Simulation summary

At the HSEsol level, a (010) slab of Be2HgZnS4 (Cm) (5.5 Å film) shows a calculated energy gap of 3.11 eV. At the r²SCAN level, CoPt2Cu4 (Immm) shows a magnetic moment of 0.30 μ_B/atom.